Calculated properties

According to r²SCAN+rVV10, the etch step (*CH2)2(*O)SiF + HF(g) → (*CH2)2SiF2 + *OH (HF breaking the Si-O back bond; CH2 in place of two of the site's O neighbours) on α-cristobalite SiO2(101) with 4.9 single silanols per nm² (1.63 nm² cell) (remark: this method missed its lab check on barriers) has an activation energy from the adsorbed state of 1.74 eV, a transition-state energy relative to the separated reactants of 1.04 eV and an E_a,rev of 1.22 eV. According to rev-vdW-DF2//r²SCAN+rVV10, the etch step (*Si)2(*SiCl)SiCl + HCl(g) → (*Si)2SiCl2 + *SiHCl (HCl breaking the Si-Si dimer bond; biaxially strained by -2%) on Si(100)-(2×1), with one Cl on each dimer atom (1.14 nm² cell) (remark: r2SCAN+rVV10 missed its lab check on barriers) has an activation energy from the adsorbed state of 1.67 eV, a transition-state energy relative to the separated reactants of 1.51 eV, an E_a,rev of 1.34 eV and an E_a,overall (largest value of later-state energy minus earlier-state energy) of 1.67 eV. At the rev-vdW-DF2//r²SCAN+rVV10 level, the reaction SiH2Cl2(g) → SiH2Cl* + Cl* (dissociative adsorption) at neighbouring atoms of two dimers in one row (bare Ge and bare Ge) on otherwise H-covered Si(001)-2×1 (2.36 nm² cell) (remark: r2SCAN+rVV10 missed its lab check on barriers; a barrierless path may exist) shows an activation energy from the adsorbed state of 0.28 eV, a transition-state energy relative to the separated reactants of -0.31 eV, an E_a,rev of 1.40 eV and an overall kinetic barrier (largest cumulative energy climb between any state and a later one) of 0.28 eV. According to rev-vdW-DF2//r²SCAN+rVV10, the reaction N-H* + SiH2I2 → N-SiH2I* + HI (first ligand exchange) on β-Si3N4(0001) surface with 6.0 NH2/nm² and 6.0 NH/nm² (slab model with a 1.50 nm² lateral cell) (remark: r2SCAN+rVV10 missed its lab check on barriers) has an activation energy from the adsorbed state of 0.18 eV, a transition-state energy relative to the separated reactants of -0.36 eV, a barrier for the back reaction of the adsorbed products of 0.48 eV and a max(E_j − E_i) over all states i and later states j of the reaction path, including the desorbed state of 0.69 eV.